| Crystal | Space group | System | Theory | Remark | Result |
|---|---|---|---|---|---|
| CaRuP | P4/nmm | - | DFT-PBEsol | - | stiffness matrix element C33 32.97 GPa; stiffness matrix element C44 48.72 GPa; Poisson's ratio (Hill) 0.181; longitudinal sound speed in the polycrystalline material 4.848 km/s; aggregate shear-wave velocity VS 3.026 km/s; θD from the mean sound velocity 376.6 K |
| Sc5CoGa4 | P4/mmm | - | DFT-PBEsol | - | magnetization M 0.06 Bohr magnetons per atom |
| Sc4GaC2Sb | P-6m2 | - | DFT-r2SCAN | - | lattice parameter along the a axis 3.365 Å; c-axis lattice parameter 14.37 Å |
| (001) PbO2 surface | Pnma | slab thickness = 14.1 Å | AM05 | doubtful: the cells may differ in a second way, such as a distortion that only some of them made, so their differences needn't come from the stated change | EA 7.52 eV |
| (010) TlAuI6 surface | C2/m | slab thickness = 11.2 Å | DFT-HSE06 | - | ionization potential 6.57 eV |
| Mg4CdHg5Te10 | C2 | - | DFT-HSE06 | - | formation energy per atom -0.61 eV per atom |
| NbRu4CuAl4 | Amm2 | neutral aluminum vacancy (V_Al) (next to 2 Cu and 6 Ru), 40-site supercell, all Δμ = 0 relative to the elemental phases | SevenNet-0 (machine-learned potential) | - | formation energy 3.09 eV |
| Ag2ZnSiO4 | I-4 | (100) surface, 7.4 Å film | DFT-r2SCAN | - | surface energy per unit area 0.98 J m⁻² |